Computed values

Calculations on BaAu₂SiSe₂Te₂ (C2, monoclinic) with TASK yield a mean electron effective mass of 0.51 electron masses.

Calculations on NaRbTe (F4̄3m, cubic) with LMBJ yield a mean electron effective mass of 0.40 electron masses.